K4Nb6O13 in I4/mmm, (001) surface
functional: r2SCAN
work function φ: 2.49 eV

La13Ga12 in Immm, (001) surface
functional: r2SCAN+rVV10
work function φ: 2.74 eV

Y2ThNi2 (1 0 -1) surface in C2/m, no spin
functional: r2SCAN
work function φ: 2.73 eV

Pt3AgSn4 (1 3 0) surface in Cmce
functional: r2SCAN
work function φ: 4.54 eV

Ni2BeSi (1 1 0) surface in Fm-3m, no spin
functional: r2SCAN
work function φ: 5.05 eV

V3OsBe8 (11-20) surface in P3m1
functional: r2SCAN
work function φ: 4.83 eV

LiPtIn2 (1 1 0) surface in Fm-3m
functional: r2SCAN+rVV10
work function φ: 3.84 eV

Ta8Pt2C7 (0001) surface in P-3m1
functional: r2SCAN
work function φ: 4.40 eV

Ba5Ge3 (0 0 1) surface in P4/ncc
functional: PBEsol
work function φ: 3.00 eV

Pd8Au7In3 (1 1 0) surface in Cmmm
functional: r2SCAN+rVV10
work function φ: 4.61 eV

HfTi2Mo3C6 (11-20) surface in P6_322
functional: r2SCAN
work function φ: 3.81 eV

SrRu2Sb2 in I4/mmm, (001) surface
functional: r2SCAN
work function φ: 2.05 eV